DFT results

formula; case; functional; remark; C_Q(¹⁷O) [MHz]
a-InGaZnO₄ obtained at a quenching rate of 270 K ps⁻¹; "O atom (bonded to 3 Ga; 3.54 Å from the defect) at an O vacancy holding two H (charge +2; as one H on metal and a hydroxyl; the missing O was bonded to 2 Ga and 1 Zn; nearest metals Ga at 1.8 Å, Zn at 1.9 Å, Ga at 2.4 Å, In at 2.8 Å and Zn at 3.6 Å)"; LAK on r²SCAN geometries; "such values missed their lab check; a learned potential made the glass; includes a lasting rearrangement of the glass"; 5.33